GaVSc2N (P4/mmm, no. 123); r²SCAN; colour CIELAB (L*) 78; colour CIELAB (a*) -4; colour CIELAB (b*) 9; colour CIELAB (C*) 10